{"formula": "rhombohedral F3 In1 O3 W1", "sg": "R3, rhombohedral", "xc": "G₀W₀@r2SCAN", "offset of the lowest direct bandgap above the fundamental bandgap in one-shot GW before excitonic corrections [eV]": 0.28}
{"formula": "cubic TlAuTe (thallium gold telluride)", "sg": "P2_13, cubic", "xc": "DFT-PBEsol", "volumetric mass density [g/cc]": 10.01}
{"formula": "cubic Ra2GdWO6 (radium gadolinium tungsten oxide)", "sg": "Fm-3m, cubic", "xc": "r2SCAN+U", "enthalpy of formation [eV atom⁻¹]": -3.05}
{"formula": "tetragonal Ba2Sr5V2O11 (barium strontium vanadium oxide)", "sg": "I4/mmm, tetragonal", "xc": "r2SCAN+U", "volume [Å³ per atom]": 15.5}
{"formula": "perovskite BaZrS3", "sg": "Pnma", "xc": "DFT-PBE", "volume [Å³ per atom]": 25.2}
{"formula": "rhombohedral FeCrO3 (iron chromium oxide)", "sg": "R-3, rhombohedral", "xc": "r2SCAN+rVV10", "volume [Å³ per atom]": 9.8}
{"formula": "cubic ordered Mg0.875Zn0.125", "sg": "Im-3m, cubic", "xc": "DFT-r2SCAN", "volume [Å³ per atom]": 21.1}
{"formula": "tetragonal RbKO (rubidium potassium oxide)", "sg": "P4/nmm, tetragonal", "xc": "DFT-HSE06", "calculated minimum direct band gap [eV]": 2.99}
{"formula": "KSmO2", "sg": "R-3m", "xc": "DFT-HSE06", "remark": "4f moments left out", "total magnetic moment per atom [μB/atom]": 0.00}
{"formula": "monoclinic Na2MnO3 (sodium manganese oxide)", "sg": "C2/m, monoclinic", "xc": "DFT-r2SCAN", "calculated minimum direct band gap [eV]": 2.52}
{"formula": "tetragonal Dy2 Na2 O9 P2", "sg": "I-42m, tetragonal", "xc": "DFT-r2SCAN", "volume [Å³ per atom]": 12.2}
{"formula": "ErCl3", "sg": "Cmcm", "xc": "vdW-DF3-opt2", "remark": "4f moments left out", "total magnetic moment per atom [μB/atom]": 0.00}
{"formula": "trigonal Li3Zr6Cl11 (lithium zirconium chloride)", "sg": "P-3m1, trigonal", "xc": "DFT-r2SCAN", "K0 [GPa]": 48}
{"formula": "tetragonal Cs3Ag2CrTe3 (cesium silver chromium telluride)", "sg": "P4/nmm, tetragonal", "xc": "DFT-r2SCAN", "largest local moment [μ_B]": 4.12, "μ0M [T]": 0.00, "energy gain of the FM state over the most stable alternative spin configuration [meV per magnetic atom]": -206}
{"formula": "monoclinic B2O3 (boron trioxide)", "sg": "Cm, monoclinic", "xc": "r2SCAN+rVV10", "K0 [GPa]": 58, "expt.": "B2O3 (amorphous): bulk modulus = 12.1 GPa (293 K)"}
{"formula": "Y2BiO3Br3", "sg": "Pmmn", "xc": "r2SCAN+rVV10", "volumetric mass density [g/cc]": 6.04, "energy above the convex hull of competing phases [meV per atom]": -11, "cohesive energy (E_coh) [eV atom⁻¹]": 5.31}